First-principles data

formula	space group	case	functional	conduction band minimum below the vacuum level [eV]
HgZn4Se2Te3	R3m	(11-20) surface, 8.5 Å film	HSE06	3.60